Computed values

strontium magnesium vanadium oxide Sr₃MgV₂O₉ (P3̄m1, #164), compare: mixture by RPBE against the same mixture → energy above the competing-phase mixture (RPBE) 161 meV atom⁻¹
GaAs, doped with 10^18.55 cm⁻³ Be, grown at 1000 °C with anion share 0.57 and 10^−1 bar of hydrogen, annealed at 550 °C by r²SCAN → log10 hole carrier concentration (cm-3) 18.55, acceptor ionization energy E_A 0.0202 eV, common logarithm of the compensating charge per cubic centimetre 14.05, chemical potential excess over saturation -1.27 eV
intermetallic CaAl₆ (Cmmm, #65) by DFT-r2SCAN → ρ_calc 2.44 g cm⁻³, formation energy ΔE_cp relative to the most competing phases 65 meV atom⁻¹, cohesive energy 3.47 eV atom⁻¹, DOS at the Fermi level 0.48 per eV per atom
three-coordinated O vacancy next to the Mg dopant in HfO₂ (Δμ(O) = −3 eV) by r²SCAN (Freysoldt) → first-electron trap depth 1.05 eV, defect correlation energy U 0.739 eV, BE 1.77 eV